Calculated properties

Formula & Space group & Case & Theory & Result \\
\hline
tetragonal carbon diselenide & P4_2/mnm & pressure: 1 GPa & DFT-LDA & mean atomic volume 23.8 A^3/atom \\
tetragonal ordered Mg0.25Cd0.25Zn0.5S & I-42m & +1.5% isotropic strain within the (001) plane & GGA-PBEsol & directionally averaged hole effective mass (harmonic mean) 0.513 m0; E_strained − E_unstrained 1.839 meV atom⁻¹; half-trace of the in-plane stress tensor (compression negative) 0.981 GPa \\